Computed values

## rutile HfO<sub>2</sub> (001) surface, 8.1 Å thick layer
MACE-MPA-0 (machine-learned potential) results
surface formation energy: 2.04 J/m^2

## Al<sub>2</sub>AsSb (space group R3m), Sn<sub>Al</sub> (next to 3 As and 1 Sb), 1/14 substitution
PBEsol+D3 results
remark: doubtful: it includes the strain energy of another functional's geometry
substitution energy E<sub>sub</sub>: 0.93 eV

## hexagonal-diamond Ge (space group P63/mmc), (0001) surface, 6.6 Å film, hydrogen-capped
r²SCAN results
calculated smallest valence-to-conduction band gap at the same k-point: 0.821 eV

## CdI2-type GeI<sub>2</sub> (space group P-3m1), two-dimensional crystal, 2 monolayers
rev-vdW-DF2 results
E<sub>vac</sub> − E<sub>CBM</sub>: 3.99 eV

## AlN<sub>4</sub>Sc<sub>2</sub>Y (space group P2/m), Sr<sub>Y</sub>, 1/4 substitution
PBEsol results
lattice parameter along the a axis: 5.544 Å
unit-cell edge length b: 3.190 Å
c-axis lattice parameter: 5.579 Å
average of the 6 shortest interatomic distances from the doping site: 2.399 Å
relative change in mean atomic volume: 1.578 %

## ORb (100) surface (space group Immm), 12.5 Å thick layer
PBEsol results
surface formation energy: 0.42 J/m^2

## Mo<sub>3</sub>Sb<sub>7</sub> (space group Im-3m), As<sub>Sb</sub> (4-fold site), 7.14% As-doped
LAK results
remark: doubtful
DOS within ~0.4 eV of E<sub>F</sub>: 0.673 states/eV per atom

## zinc-blende CSi, P<sub>C</sub>, 1/16 substitution
PBEsol results
substitution energy E<sub>sub</sub>: 1.86 eV

## CuPtSn<sub>2</sub> (11-20) surface (space group P-3m1), 6.2 Å thick layer
PBE results
work function φ: 4.12 eV

## As<sub>3</sub>Ga<sub>4</sub>P (space group P-43m)
PET-MAD-S 1.6 (machine-learned potential) results
bulk elastic modulus: 66 GPa

## S<sub>5</sub>SeSn<sub>3</sub> (space group P3m1), Cl<sub>S</sub> (site 5 of 5), 1/20 substitution
r2SCAN+rVV10 results
remark: doubtful: it includes the strain energy of another functional's geometry
substitution energy E<sub>sub</sub>: -0.13 eV

## Y4InN5 (space group Immm), (010) surface, 7.3 Å film
PBEsol results
surface formation energy: 1.08 J/m^2

## InO<sub>7</sub>Si<sub>2</sub>Y (space group C2)
PBE results
lattice parameter along the a axis: 6.820 Å
unit-cell edge length b: 8.885 Å
c-axis lattice parameter: 4.763 Å
mass per unit volume: 4.373 g/cm³
mean nearest-neighbour (NN) spacing: 1.747 Å
conventional unit cell angle β: 101.8 degrees

## cuprostibite (Cu<sub>2</sub>Sb), (001) surface, 18.5 Å thick layer
PBE results
surface formation energy: 0.45 J/m^2

## GeO<sub>4</sub>Sn (100) surface (space group Cmmm), 6.5 Å thick layer
MACE-MPA-0 (machine-learned potential) results
surface formation energy: 0.81 J/m^2

## CGe<sub>2</sub>Si (space group Pmm2)
PBE results
DOS within ~0.4 eV of E<sub>F</sub>: 0.231 states/eV per atom